Computed values

[r2SCAN] C4 Si1 Ti2 V1 [P3m1], constrained to the WTi2SiC4 lattice (remark: without LO-TO splitting): highest Γ-point phonon frequency = 745 cm-1
[PBEsol] La2CuGaSb [P4/mmm] (remark: without LO-TO splitting): highest Γ-point phonon frequency = 386 cm-1
[PBEsol] Cu3 P1 Se4 [P-43m] (remark: without LO-TO splitting): highest Γ-point phonon frequency = 308 cm-1
[HSE06] chalcopyrite CuGaTe2 [I-42d], +1.5% uniaxial strain along [001] (remark: without LO-TO splitting): highest Γ-point phonon frequency = 209 cm-1
[optPBE-vdW] Al2 Pd1 [Fm-3m] (remark: without LO-TO splitting): highest Γ-point phonon frequency = 265 cm-1
[r2SCAN+rVV10] S2 Se1 Sn2 Te1 [P3m1] (remark: without LO-TO splitting): highest Γ-point phonon frequency = 316 cm-1
[PBEsol] ordered Cd0.25Zn0.75Te [P-4m2], +0.8% biaxial strain parallel to (001) (remark: without LO-TO splitting): highest Γ-point phonon frequency = 189 cm-1
[r2SCAN+D3(BJ)-ATM] NH4Br [Imm2] (remark: without LO-TO splitting): highest Γ-point phonon frequency = 3449 cm-1; vs expt.: NH4Br (phase II, disordered cubic (CsCl type), P-43m): highest zone-centre phonon 3135 cm⁻¹ (single crystal, 300 K, F2 N-H stretch (nu3), highest Raman-active fundamental, Raman scattering)